formula  system  method  remark  intensity-weighted band center in the harmonic approximation [1/cm]
α-cristobalite SiO2(101) with a single-silanol density of 4.9 nm⁻²  band of the O-H stretch of weakly hydrogen-bonded OH bonded to Si (the lower in wavenumber of 2 such; 2 modes per cell) at the reacting site before the step O-H* + HfI4 → O-HfI3* + HI, A_cell = 1.6 nm²  PBEsol  such values missed their lab check in r2SCAN+rVV10  3492